[r²SCAN+rVV10] amorphous InGaZnO4 surface with 6.9 OH nm⁻², etch step *In + *OH + HCl(g) + H2O(g) → *In-Cl + H2O(g) + H2O(g) (HCl turning OH into H2O, with H2O as the proton's relay, with its Cl going to In), 1.16 nm² cell (remark: not checked against measurements; no saddle was found; one patch of a glass that a learned potential made; the barrier from the intact adsorbed state is unknown; the surface is metastable, as it has a lower form): activation barrier (from the start of the path) = 0.00 eV, overall barrier (largest rise from any state to a later one, desorption included) = 1.12 eV
[ωB97M-V//r²SCAN+rVV10] a-SiO2 with a surface OH coverage of 4.1 per nm², reaction [C4H7O2]* + Mo(CO)6 → [C4H7O2]Mo(CO)5* + CO at a full inhibitor layer of butanoic acid (bound by nPrCOOH + OH* → C4H7O2* + H2O; 3.4 per nm²), 1.45 nm² cell (remark: not checked against measurements; an unconfirmed saddle; one patch of a glass that a learned potential made; the slab has a lower form): transition-state energy (relative to the separated reactants) = 0.33 eV, activation barrier (from the adsorbed state) = 0.92 eV